When a surface N atom (bonded to 3 Ti, and to Si of the adsorbate; level with the adsorbate-free surface's top heavy atom) beside the adsorbed product of the step N-H* + SiH3(NiPr2) → N-SiH3* + HNiPr2 on TiN(111), with a full layer of NH in the places of the next N (coverage 1.08 per nm²) is calculated with r²SCAN+rVV10 (remark: an idealized termination; the product may have lower forms), the min. N-Ti bond distance is 2.05 Å, the maximum N–Ti bond length is 2.06 Å and the N(surface)-Si(adsorbate) bond distance is 1.70 Å.